Computed values

B2GP-PLYP-D3(BJ)//ωB97X-D3(BJ) run on gaseous CoH(iPr-amd)⁺, quintet, cation of: (N,N'-diisopropylacetamidinato)hydridocobalt (remark: the triplet is spin-contaminated, so the true gap may differ much; a ground state's spin is unsure) finished: E_el(S = 1) − E_el(S = 2) = 0.09 eV
r2SCAN run on elemental ruthenium in #194, (0001) cleavage through a layer of substitutional Al on Ru sites, 15.79 Al atoms/nm² (1 per primitive in-plane cell), charge-neutral supercell, cleaved between atomic layers 2.13 Å apart finished: rigid decohesion energy at an opening of 0.25 Å = 0.424 J m⁻², rigid decohesion energy at an opening of 0.45 Å = 1.109 J m⁻², rigid decohesion energy at an opening of 0.56 Å = 1.528 J m⁻², rigid decohesion energy at an opening of 0.65 Å = 1.871 J m⁻², rigid decohesion energy at an opening of 0.9 Å = 2.758 J m⁻², rigid decohesion energy at an opening of 1.4 Å = 4.021 J m⁻²
r2SCAN run on In2O3 with an amorphous structure, In atom (with a share of the trapped electrons; neighbours O at 2.08, 2.22 and 2.26 Å; nearest metal In at 2.93 Å; 3.18 Å from the defect) at interstitial H (charge -1; as a hydroxyl; nearest metals In at 2.4 Å, In at 2.6 Å, In at 2.6 Å, In at 2.9 Å and In at 2.9 Å) (remark: such values missed their lab check, which had only other elements; a learned potential made the glass; it may ionize in a larger cell; metals trap two of the electrons, and in HSE06 such forms are almost never as stable as charge +1; includes a lasting rearrangement of the glass) finished: nuclear quadrupole interaction constant C_Q(¹¹⁵In) = -440 MHz, η_Q = 0.77
PBEsol ΔSCF on r2SCAN+rVV10 geometries run on beta-Si3N4 (0001) (clean surface), N atom (in C2H8NSi; bonded to 2 C and Si, and to Si of the surface) of reacted SiH3(NMe2) (split into C2H8NSi (on N and Si) and H (on Si)), adsorbed at a surface density of 0.67 × 10¹⁴ per cm² (remark: its lab check passed, but had no case like this; the surface is metastable, as it has a lower form; other products may be lower) finished: BE(N 1s) relative to E_vac of the surface prior to adsorption (single-line experimental calibration) = 406.30 eV, nitrogen 1s core-electron binding energy shift (ΔCEBE) from the same level in the substrate = 3.49 eV
LC-ωPBE-D3(BJ)/SMD//B3LYP-D4 run on the aqueous cleavage of the Si-O bond of Si(OH)3-OH by acetic acid, 3 further explicit waters, etchant at 1 mol/L, associative path (remark: this method missed its lab check; rough, as its top isn't a saddle) finished: log₁₀(k_TST/s⁻¹) per bond (25 °C, [etchant] = 1 M) = 0.8
r2SCAN run on underdense amorphous InGaZnO4 of density 5.24 g/cm³, O atom (bonded to 3 In and 1 Zn; 3.51 Å from the defect) at an O vacancy with one H 3.9 Å away (charge -1; as H on metal; the missing O was bonded to 2 In and 1 Ga; the metals nearest to the vacant site are In at 1.6 Å, In at 2.0 Å, In at 2.9 Å, In at 3.5 Å and Ga at 3.5 Å) (remark: such values missed their lab check; a learned potential made the glass; metals trap two of the electrons, and in HSE06 such forms are almost never as stable as charge +1) finished: ¹⁷O NMR quadrupolar coupling parameter C_Q = 1.93 MHz, η_Q = 0.74
rev-vdW-DF2 run on SiH2CH3 adsorbed on Si-terminated PtSi(011) (axes b < a < c) precovered with 3.8 CH2CHCH2 per nm², slab area 1.58 × 10⁻¹⁴ cm² per cell finished: net charge of the adsorbed species by Bader analysis = 0.09 e, ΔΦ_ads = 0.09 eV, highest harmonic wavenumber of the adsorbate = 3029 cm⁻¹
B3LYP-D4/C-PCM with no outer waters run on aqueous [SbOF4(OH)]²⁻, octahedral, singlet finished: length of the Sb–F bond = 2.002 Å, length of the terminal Sb–oxo bond = 1.879 Å, Sb–O_OH distance = 2.004 Å